Task: estimate the LDA result for FeMgMnV (P-43m, No. 215) (remark: doubtful).
Answer: calculated band-gap energy 0.00 eV

Task: estimate the PET-OMat-S (machine-learned potential) result for CuIn4MnSe8 (R3m, No. 160).
Answer: volume 25.3 Å³ per atom

Task: estimate the SevenNet-l3i5 (machine-learned potential) result for Ca2GaIr4Si3 (P-4m2, No. 115).
Answer: ΔE_f -0.86 eV per atom

Q: What does PBEsol give for NiCo5Ge3 (P63/mcm) (at 2 GPa)?
A: The length of lattice vector a is 6.857 Å, the cell parameter along the c axis is 4.924 Å, the ρ is 9.463 g/cc, the mean nearest-neighbour (NN) spacing is 2.342 Å, the shortest Ge–X distance (X in the first shell) is 2.281 Å and the longest Ge bond length in the first coordination shell is 2.673 Å.

Task: estimate the SOGGA result for Mo2Se4Te2W (P3m1, No. 156) (+1.2% uniaxial strain along [11-20]).
Answer: electron effective mass m* 0.65 m_e

Task: estimate the r2SCAN result for Al6Ni5 (Immm, No. 71) (-1% biaxial strain in the (001) plane).
Answer: average DOS within approximately ±0.4 eV of the Fermi level 0.389 states/eV per atom, E_strained − E_unstrained 2.780 meV per atom and direction-averaged in-plane stress σ_ip (positive for tension) -3.544 GPa

Task: estimate the PET-OMat-S+D3(BJ) (machine-learned potential) result for KRb3Li4Te4 (Pmm2).
Answer: energy relative to the ordered I4mm structure -0.287 meV per atom

Task: estimate the PBEsol result for Au5SiZn4 (P4/mmm, No. 123).
Answer: elastic constant C33 176.9 GPa, elastic constant C44 42.24 GPa and Voigt-Reuss-Hill Poisson ratio ν_VRH 0.414

Q: What does LDA give for NbS2Se6W3 (P-6m2, No. 187)?
A: The average DOS within approximately ±0.4 eV of the Fermi level is 0.208 states/eV per atom.

Task: estimate the PET-MAD-S 1.6 (machine-learned potential) result for Ga6Zr5 (Cmmm, No. 65).
Answer: volume 18.9 Å³ per atom

Q: What does r2SCAN give for NO2SrTa (P4mm, No. 99)?
A: The directionally averaged hole effective mass (harmonic mean) is 0.515 m_e.

Task: estimate the r2SCAN+D3(BJ) result for C48H20I4 (P-1) (remark: doubtful).
Answer: electron effective mass m* 2.82 m_e

Task: estimate the PBEsol result for Co8MnW3 (P-4m2, No. 115).
Answer: average DOS within approximately ±0.4 eV of the Fermi level 1.460 states/eV per atom, spin polarization near the Fermi level -20.09 % and largest local spin magnetic moment μ_spin 2.800 Bohr magnetons

Q: What does PBEsol give for C7Si4Ti3 (R3m, No. 160)?
A: The median optical excitation energy is 3.666 eV.

Q: What does LAK give for CoNbRuTi (F-43m, No. 216) (remark: not the ground state)?
A: The total magnetic moment per atom is 0.43 μB per atom.

Q: What does HSE06+D3(BJ) give for Mo2NbSnS8 (Amm2)?
A: The average DOS within approximately ±0.4 eV of the Fermi level is 0.268 states/eV per atom.